Formula	System	Method	Remark	Lowest unoccupied level of the slab (after the step, with any gaseous product gone, relative to vacuum) [eV]
Si(111) with a monolayer of H (one on each outermost Si atom)	etch step (*Si)GeHCl2 → *SiH + GeCl2(g) (GeCl2 leaving), in-plane cell area of 1.15 nm²	r²SCAN+rVV10	its k-points omit Γ, so the gap may be too wide	-3.62
α-cristobalite SiO2(101) with 4.9 single silanols per nm²	reaction O-TaCl4* + H → O-TaCl3* + HCl (ligand's removal by a hydrogen atom; following O-H* + TaCl5 → O-TaCl4* + HCl; the grafted Ta is bonded to one O and one OH of the surface), 1.63 nm² cell	HSE06-D3(BJ)//r²SCAN+rVV10	-	-3.15